Task: estimate the rev-vdW-DF2 result for H substituting for one Mo atom at a depth of 4.4 Å in Mo(110) (H off-centre in the vacancy, vacancy formation energy included) (remark: this method missed its lab check on pure metals).
Answer: substitution energy (H taken from gaseous ½ H2, Mo returned to solid Mo) 2.51 eV

Q: What does rev-vdW-DF2 give for Ir substituting for one Ti atom 4.6 Å beneath the Si/Ti-terminated (131) surface of C54 TiSi$_2$ (a < b < c setting) (remark: this method missed its lab check on pure metals)?
A: The substitution energy (Ir taken from solid Ir, Ti returned to solid Ti) is 0.52 eV.